DFT results

formula  space group  functional  result
CoNiRh2  P4/mmm  r2SCAN  mean Bader basin volume V_Bader of Co 10.2 Å3; mean Bader basin volume V_Bader of Ni 10.6 Å3; mean Bader basin volume V_Bader of Rh 14.8 Å3
LaCuGe  P-6m2, no. 187  r2SCAN  interband imaginary permittivity ε″ at 0.5 eV 15; interband imaginary permittivity ε″ at 0.75 eV 18; interband imaginary permittivity ε″ at 1 eV 31; interband imaginary permittivity ε″ at 1.25 eV 41; interband imaginary permittivity ε″ at 1.5 eV 17; interband imaginary permittivity ε″ at 2 eV 13
CuAmSe2  P3m1  r2SCAN  interband imaginary permittivity ε″ at 3 eV 4.4; interband imaginary permittivity ε″ at 5 eV 5.9
FeIr  I41/amd, no. 141  r2SCAN  Fermi-level DOS including spin-orbit effects 0.71 per eV per atom; E_coh (SOC) 5.59 eV per atom